Computed values

r²SCAN predicts that a Hf_Y center in cubic OSc₆Y₂ (#225) (1 out of 8) has a substitution energy of -0.12 eV.
AM05 predicts that Ga substituting for Si (3-fold site) in La2CuSi2 (C2/m) (1 in 12) has a density of states within about 0.4 eV of the Fermi level of 0.674 states/eV per atom.
GGA-PBEsol predicts that orthorhombic BiInS₃ (#62) has an energy of formation of -0.51 eV/atom.
SevenNet-l3i5 (machine-learned potential) gives a (11-20)-oriented rhombohedral CoFe₂Mn₂ surface (#160) (7.3 Å thin film) a surface energy of 2.40 J/m2.
HSE06 predicts that a (100)-oriented tetragonal BaPt₄Si₄ surface (#87) (12.7 Å thin film) (remark: doubtful: it includes the strain energy of another functional's geometry) has a surface energy of 1.31 J/m2.
HSE06 gives a V_Sc× center in tetragonal AlCSc₂Zr (#123) (supercell of 30 atoms) a density of states within about 0.4 eV of the Fermi level of 0.290 states/eV per atom.
vdW-DF-C09 predicts that F substituting for O (site 2 of 5) in SiO2 (Cmc21) (1 in 16) (remark: doubtful: it includes the strain energy of another functional's geometry) has a substitution energy of 3.51 eV.
HSE06 predicts that GaGeO3 (P-31m) has a volume of 12.5 Å³/atom.
BEEF-vdW predicts that an Y_Ti center in ilmenite-type zinc metatitanate (1 out of 8) has a net spin moment of the cell of 0.986 μB and a largest spin moment on one atom of 0.071 μB.
HSE06+D3(BJ) predicts that a nanosheet of rhombohedral ScCl (scandium monochloride) (#166) (number of layers: 1) has a density of states within about 0.2 eV of the Fermi level of 1.066 states/eV per atom.
GGA-PBEsol gives a (110)-oriented tetragonal CuNi₃ surface (#123) (8.7 Å thin film) a surface energy of 2.51 J/m2.
r2SCAN+rVV10 predicts that a V_Ni× center in cubic Fe₆GaN₂Ni (#225) (40-atom cell, μ_i = μ_i(pure element)) has a defect formation energy of 1.12 eV.
r2SCAN+SOC predicts that a Ge_In center (site 4 of 6) in triclinic Ag₂Au₅In₆Sb₂ (#1) (1 out of 12) (remark: doubtful: it includes the strain energy of another functional's geometry) has a substitution energy of 0.91 eV.
r2SCAN+SOC gives a Sn_Al center (next to 6 Al, 1 Cu, 1 Pt and 4 W) in orthorhombic Al₁₀CuPtW₄ (#69) (1 out of 20) a density of states within about 0.4 eV of the Fermi level of 0.247 states/eV per atom.
GGA-PBEsol predicts that monoclinic Au₃GaY₄ (#8) has a computed band gap of 0.00 eV.
r2SCAN-L gives a neutral Sc vacancy (site 2 of 4) in Sc4InAl2N7 (Cm) (42-atom cell) a computed widest gap near the Fermi level of 1.528 eV and a computed gap between filled and empty levels of 0.000 eV.
rVV10 gives a nanosheet of rhombohedral STeW (#160) (number of layers: 1) a cleavage energy of 0.46 J/m2.
r2SCAN+SOC predicts that a (110)-oriented orthorhombic GePd₅RuSi₂ surface (#38) (6.9 Å thin film) has a density of states within about 0.2 eV of the Fermi level of 0.461 states/eV per atom.
r2SCAN+SOC gives Nb substituting for V in Ti2V2GeSi (P4mm) (1 in 8) a density of states within about 0.4 eV of the Fermi level of 0.552 states/eV per atom.
r²SCAN predicts that a (10-10)-oriented rhombohedral MgPb₃S₄ surface (#166) (3.5 Å thin film) has an electron affinity of 4.02 eV.
rev-vdW-DF2 gives monoclinic Hf₃S₃Se₂Te (#8) a density of states within about 0.2 eV of the Fermi level of 0.126 states/eV per atom.
HSE06+D3(BJ) predicts that a sheet of InGa5Te4S2 (Cm) (2 layers) has a mean electron mass of 0.31 m_e.
GGA-PBEsol predicts that MnRhTe (F-43m) has a lowest optical phonon at the zone centre (negative if imaginary) of 169.1 cm⁻¹.
GGA-PBEsol predicts that SnSiO4 (C2221) has an energy of formation of -2.11 eV/atom.
r2SCAN+D3(BJ) gives a v_O× center (next to 2 Ti and 1 V) in monoclinic O₅Ti₂V (#15) (32-atom cell, μ_i = μ_i(pure element)) (remark: doubtful: it includes the strain energy of another functional's geometry) a defect formation energy of 6.42 eV.
rVV10 predicts that a nanosheet of monoclinic FeNb₂S₆ (#12) (number of layers: 1) has a density of states within about 0.2 eV of the Fermi level of 0.311 states/eV per atom, a spin polarisation near the Fermi level of -42.53 % and a largest spin moment on one atom of 2.180 μB.
GGA-PBEsol predicts that a neutral S-on-Tl antisite in Fe2TlS2 (I4/mmm) (25-atom cell, from the pure elements) has a defect formation energy of 1.00 eV.
GGA-PBEsol predicts that an Oᵢ× center in rhombohedral Cd₃Se₇Zn₄ (#146) (supercell of 28 atoms) has a computed widest gap near the Fermi level of 0.910 eV and a computed gap between filled and empty levels of 0.910 eV.
r²SCAN gives the (001) surface of BaCa2Sn (Cmcm) (18.0 Å film) a work function of 2.38 eV.
GGA-PBEsol predicts that monoclinic Cu₂MgSe₃SiTe (#8) has a hole mass (harmonic mean over directions) of 0.298 m_e, a shear modulus (Hill average) of 23.02 GPa, a Young's modulus (Hill average) of 61.62 GPa, a Poisson's ratio (Hill average) of 0.338 and a longitudinal speed of sound in a polycrystal of 4.367 km/s.
r²SCAN gives a (110)-oriented tetragonal NbO₄Ru surface (#109) (4.8 Å thin film) a computed band gap of 0.54 eV.
GGA-PBEsol gives a V_Ta× center in hexagonal Ge₃Hf₃Ta₂ (#193) (32-atom cell, μ_i = μ_i(pure element)) a defect formation energy of 1.64 eV.